r²SCAN gives NbNi6Al (P63/mmc) a formation enthalpy of -0.31 eV/atom.